At the HSE06-D3(BJ)//r2SCAN+rVV10 with a CCSD(T) cluster correction level, the reaction Si3H8(g) → SiH(SiH3)2* + H* (dissociative adsorption) at two bonded surface atoms (bare Si and bare Si) on otherwise H-saturated Si(110) (cell cross-section 1.25 nm² parallel to the surface) (remark: not checked against measurements) shows an energy of adsorption before reaction, with negative values for bound states of -0.65 eV and a reaction energy ΔE, separated reactants → product of -2.66 eV.

According to r2SCAN ΔSCF on r2SCAN+rVV10 geometries, an N atom (bonded to 2 N, and to Ni of the surface) of intact adsorbed benzotriazole on bare (110) face of NiAl (coverage 1.08 × 10¹⁴ cm⁻²) (remark: its lab check passed, but had no case like this) has a binding energy of the N 1s photoemission line (zero at the Fermi level, calibrated using one measured line) of 400.23 eV.

At the PBE0-D3(BJ)//ωB97X-D3(BJ) level, dissociative electron ionisation of an isolated TeBr(NH$_{2}$) molecule into TeBr⁺, neutral NH$_{2}$ and 2 outgoing electrons (remark: not checked against measurements) shows a thermodynamic energy threshold E$_{thr}$ at 0 K of 10.91 eV.

At the ωB97M-V//ωB97X-D3(BJ) level, gaseous WH2F2⁻ (quartet, anion of: difluorodihydridotungsten) (remark: a ground state's spin is unsure) shows a ΔE$_{elec}$ (doublet − quartet) of 0.09 eV.

According to PBEsol ΔSCF on r2SCAN+rVV10 geometries, a surface Si atom (bonded to H, 3 Co and 3 Si; level with the adsorbate-free surface's top heavy atom) beside reacted GeH4 (split into GeH2 (on Co and Si) and 2 × H (on Si)) on clean CoSi$_{2}$(111) surface with Si–Co–Si trilayer termination (coverage 0.91 × 10¹⁴ cm⁻²) (remark: its lab check passed, but had no case like this; other products may be lower) has a binding energy of the Si 2p3/2 photoemission line (zero at the Fermi level, calibrated using one measured line) of 99.17 eV and a XPS chemical shift of Si 2p3/2 from the substrate component of -0.41 eV.

According to r2SCAN+rVV10, the reaction O-H* + Si3H8 → O-SiH(SiH3)2* + H2 on NH$_{2}$/OH/NH-terminated amorphous Si$_{2}$N$_{2}$O (1.7, 3.4 and 3.4 groups/nm², respectively) (cell footprint 1.18 nm²) (remark: one patch of a glass that a learned potential made; the slab has a lower form) has a H-H separation at the saddle point (bond formed in the reaction) of 1.27 Å, a d$_{TS}$(Si–O) of the bond formed in the reaction of 1.81 Å, a d$_{TS}$(O–H) of the bond cleaved in the reaction of 1.08 Å, a d$_{TS}$(Si–H) of the bond cleaved in the reaction of 1.89 Å, a lower bound on the magnitude of the imaginary vibrational frequency at the transition state of 895 cm⁻¹ and a zero-point energy correction to the transition-state energy relative to the separated reactants of -0.09 eV.

According to PBEsol + a wind-force scattering model, the Cu solute–vacancy exchange jump into a neighboring Ag site of Ag [Fm-3m, #225] (jump vector (0, 0.5, 0.5) in fractional coordinates, jump length 2.9 Å) (remark: the same calculation in r2SCAN missed its lab check) has an electron-wind coefficient K = Z*$_{wind}$ ρ for current along the jump (negative for a push along the electron flow) of -81 μΩ·cm.

At the DFT (r2SCAN) level, an O atom (bonded to 1 Ga and 3 Zn; 3.20 Å from the defect) at interstitial H (charge -1; as H on metal; nearest metals Zn at 1.6 Å, Zn at 1.8 Å, Zn at 2.6 Å, Ga at 2.9 Å and Zn at 3.2 Å) in amorphous GaZnO_x (Ga/Zn = 1/5) (remark: not checked against measurements; a learned potential made the glass; usually not the lowest form at this charge; without the cell's charged background, about 0.2 eV higher per unit of positive charge; with the core hole its sign may differ) shows an O 1s binding energy shift without final-state effects, relative to the O average in the defect-free film of 0.17 eV and an initial-state O 1s core-level binding energy shift relative to the same atom in the defect-free structure of -0.40 eV.

According to hybrid DFT (HSE06), bismuth rhenium oxide (BiRe$_{2}$O$_{6}$) [C2/c, #15] (relaxed using the r2SCAN functional, b the shortest axis and a the longest) has a resistivity scaling figure of merit ρλ (constant-λ approximation, from orientation-averaged σ) of 30.9 ×10⁻¹⁶ Ω m².

According to HISS, Si dangling bond back-bonded to two Si and one O near the SiO$_{2}$/Si(001) interface (1.2 Å into the Si from interface 1, total charge 0, reaction: Si• + HCl → Si-Cl + H) (remark: one path at one site in one model; the released atom ends up bonded, not free; an end point may not be fully relaxed; not checked against measurements) has a reaction energy referenced to isolated reactants, with the products fully separated of 0.15 eV.

At the PBEsol + Boltzmann transport level, rock-salt NbC [Fm-3m, #225] (remark: the same calculation in r2SCAN missed its lab check; the mean free path is too short for Boltzmann transport to be reliable) shows a phonon-limited electron mean free path at 295 K, calculated as ρλ divided by the phonon-limited resistivity of 3.95 nm and a current-weighted electron MFP at 295 K of 4.13 nm.

At the harmonic transition-state theory on r2SCAN+rVV10//rev-vdW-DF2 level, CoO(acac)* → CoO* + acac* on Co(0001) (acac: acetylacetonate) (remark: the same calculation in rev-vdW-DF2 missed its lab check on barriers; the saddle has no imaginary mode on a rigid slab) shows a log10 of the forward rate constant in s⁻¹ at 200 °C of 2.4, a log10 of the forward rate constant in s⁻¹ at 300 °C of 3.9, a log10 of the forward rate constant in s⁻¹ at 400 °C of 5.0 and a log10 of the reverse rate coefficient in s⁻¹ per surface site at 300 °C, for unit coverages of the reacting species of 6.7.